Simulation summary

MgHg2S3 in Cm, Cm order / SCAN+rVV10 / hole mass (harmonic mean over directions) 0.260 m_e / energy relative to the Cc order 1.943 meV/atom
hafnium oxide (HfO3) in #63, -1% (010) biaxial strain / r2SCAN+D3(BJ) (remark: doubtful) / hole mass (harmonic mean over directions) 3.339 m_e
As2Se3 in C2/m / DFT-LDA (remark: doubtful) / hole mass (harmonic mean over directions) 0.521 m_e
silver zinc gallium sulfide (AgZn2GaS4) in #40 / r2SCAN meta-GGA / hole mass (harmonic mean over directions) 0.531 m_e / energy relative to the I-42m order 44.33 meV/atom
gallium lutetium oxide (GaLuO3) in #160 / r2SCAN meta-GGA / hole mass (harmonic mean over directions) 1.783 m_e
SrSbS4 in #2 / r2SCAN meta-GGA / hole mass (harmonic mean over directions) 1.279 m_e
C6H8N2O2 in P21/c / rVV10 / hole mass (harmonic mean over directions) 2.863 m_e
barium lead telluride (BaPb2Te3) in #164, -1% (0001) biaxial strain / AM05 / hole mass (harmonic mean over directions) 0.265 m_e / energy relative to the unstrained cell 1.227 meV/atom / mean in-plane stress, positive in tension -0.499 GPa
CBr4N2S3 in #33, pressurized to 1 GPa / DFT-LDA (remark: doubtful) / hole mass (harmonic mean over directions) 2.552 m_e
Ba3SSe2 in #71, +4.5% shear, axes [001] and [100] / r2SCAN meta-GGA / hole mass (harmonic mean over directions) 0.563 m_e / energy relative to the unstrained cell 8.604 meV/atom / shear stress 1.734 GPa
coesite (SiO2), +2% equibiaxial strain in (100), other strain components zero / mBJ / hole mass (harmonic mean over directions) 3.930 m_e
dry ice (CO2), +1.5% axial strain in the [110] direction / DFT-LDA (remark: doubtful) / hole mass (harmonic mean over directions) 5.115 m_e